Computed values

| Crystal | Symmetry | Case | Method | Result |
|---|---|---|---|---|
| Ni1 Sn1 | P6_3/mmc, no. 194 | - | r²SCAN | theoretical density 8.67 g/cm^3; cohesive energy E_c 4.17 eV atom⁻¹; density of states at the Fermi level 0.481 per eV per atom |
| Ag3SbO3 | P-3 | - | r2SCAN+rVV10 | theoretical density 7.90 g/cm^3; energy relative to competing phases 31 meV per atom; cohesive energy E_c 3.80 eV atom⁻¹; density of states at the Fermi level 0.09 per eV per atom |
| Al7 C1 | P3, no. 143 | - | r²SCAN | theoretical density 2.79 g/cm^3; energy relative to competing phases 56 meV per atom; cohesive energy E_c 4.10 eV atom⁻¹; density of states at the Fermi level 0.28 per eV per atom |
| Ga1 Si2 V1 | P4/nmm, no. 129 | - | r²SCAN | theoretical density 4.83 g/cm^3; energy relative to competing phases 204 meV per atom; cohesive energy E_c 4.36 eV atom⁻¹; density of states at the Fermi level 0.54 per eV per atom |
| Au2 Sb1 Se3 | P-1, no. 2 | nonmagnetic calculation | r2SCAN+rVV10 | theoretical density 7.88 g/cm^3; cohesive energy E_c 3.20 eV atom⁻¹ |
| Mg5 Si1 | P2_1/m, no. 11 | - | r²SCAN | theoretical density 1.84 g/cm^3; energy relative to competing phases 148 meV per atom; cohesive energy E_c 2.16 eV atom⁻¹; density of states at the Fermi level 0.29 per eV per atom |
| TiSe3 | P21/m | - | r2SCAN+rVV10 | theoretical density 5.42 g/cm^3; energy relative to competing phases 13 meV per atom; cohesive energy E_c 4.21 eV atom⁻¹ |
| In5AlO4 | P2/m | - | r²SCAN | theoretical density 6.44 g/cm^3; energy relative to competing phases 69 meV per atom; cohesive energy E_c 4.23 eV atom⁻¹; density of states at the Fermi level 0.14 per eV per atom |
| Ge1 Ni1 O5 Ru1 | P-1, no. 2 | - | r2SCAN+U | theoretical density 6.35 g/cm^3; energy relative to competing phases 91 meV per atom |
| O5 P1 V1 | Pmmn, no. 59 | - | r²SCAN | theoretical density 2.82 g/cm^3; energy relative to competing phases 187 meV per atom; cohesive energy E_c 5.43 eV atom⁻¹ |
| AgCu2PO4 | P-1 | - | r2SCAN+rVV10 | theoretical density 5.90 g/cm^3; energy relative to competing phases 47 meV per atom; cohesive energy E_c 4.64 eV atom⁻¹; density of states at the Fermi level 0.10 per eV per atom |
| Al4 Fe2 Sc1 | I4/mmm, no. 139 | - | revTPSS | theoretical density 4.36 g/cm^3; density of states at the Fermi level 0.61 per eV per atom |